DFT results

crystal & symmetry & case & theory & result \\
\hline
zirconium tantalum silicide (ZrTaSi) & P4/nmm & - & DFT-PBEsol & elastic constant C$_{11}$ 207.7 GPa; elastic constant C$_{12}$ 210.3 GPa; elastic constant C$_{13}$ 82.06 GPa; elastic constant C$_{33}$ 352.5 GPa; elastic constant C$_{44}$ 93.01 GPa \\
FeNi$_{5}$ intermetallic & P2/m & - & MACE-MPA-0 (machine-learned potential) & average volume per atom 11.1 A^3/atom \\
calcium platinum silicide (CaPtSi) & P2$_{1}$/c & (010) surface, 5.7 Å thick film & MS1 & calculated E$_{gap}$ 0.00 eV \\
YCuAl intermetallic & P31m & Pb$_{\mathrm{Al}}$ center, 1 in every 9 substituted & DFT-PBEsol & D(E) averaged from about 0.4 eV below to about 0.4 eV above E$_{F}$ 0.548 states/eV per atom \\
PdSeI$_{2}$(100) surface & P$\bar{1}$ & 12.3 Å thick film & DFT-PBEsol & ionization energy 5.41 eV \\
tantalum niobium selenide (TaNb$_{3}$Se$_{8}$) & P$\bar{3}$m1 & - & BEEF-vdW & D(E) averaged from about 0.4 eV below to about 0.4 eV above E$_{F}$ 0.560 states/eV per atom; enthalpy of mixing ΔH$_{mix}$ from the P$\bar{3}$m1 end members TaSe$_{2}$ and NbSe$_{2}$ -1.570 meV atom⁻¹ \\
InGaPAs & P-4m2 & neutral As-on-P antisite (next to 4 Ga), 32-atom cell, from the pure elements & PET-OMat-S (machine-learned potential) & formation enthalpy 0.06 eV \\
lanthanum palladium gallium germanide (La$_{3}$PdGa$_{3}$Ge$_{2}$) & P$\bar{6}$2m & (10$\bar{1}$0) surface, 18.8 Å thick film & DFT-PBEsol & WF 2.66 eV \\